Hf2MnIr [P4/mmm] by DFT (r2SCAN) → heat of formation -0.60 eV per atom
SrMg2PtSi (100) [I4mm], 11.0 Å film by DFT (r2SCAN) → density of states within about 0.2 eV of the Fermi energy 0.531 states/eV per atom
Hg2Zn2STe3 [Cm], neutral Te-on-Hg antisite (next to 2 S and 2 Te), 32-atom cell by DFT (r2SCAN) → computed E_gap (HOMO-LUMO) 0.000 eV
Hf2CrRh [P4/mmm], neutral Hf vacancy, 32-atom cell, from the pure elements by r2SCAN+rVV10 → formation energy E_f 3.38 eV
Pd2Al [Pnma], Sb substituting for Pd (site 2 of 2), 1 in 16 by MACE-MPA-0 (machine-learned potential) → substitution energy 1.58 eV
K3CaHP2O8 [C2/m] by DFT (LDA) → computed maximum bandgap in the neighbourhood of the Fermi energy 4.815 eV, computed E_gap (HOMO-LUMO) 4.815 eV
VW4CN4 [P3m1], neutral W vacancy (site 4 of 4), 40-atom cell by DFT (r2SCAN) → avg. 1NN radial relaxation around the defect (+ outward, − inward) 0.050 angstrom, maximum host-atom displacement 0.115 angstrom
CoGa2 [Cmcm] by MS-PBEl → density of states within about 0.4 eV of the Fermi energy 0.391 states/eV per atom